| formula | system | theory | length of the shorter of the two new Ge–Ge bonds in the product [Å] | d_Ge–Ge in the final state (FS), longer of two bonds formed [Å] |
|---|---|---|---|---|
| clean Si(001) 2×1 surface terminated by two atomic layers of Ge | reaction Ge2H6(g) → GeH3* + GeH3* (dissociative adsorption; the two halves go to facing atoms of two dimer rows) at whichever two nearby dimer atoms give the lowest path (bare Ge and bare Ge), slab model with a 2.36 nm² lateral cell | r²SCAN+rVV10 | 2.42 | 2.42 |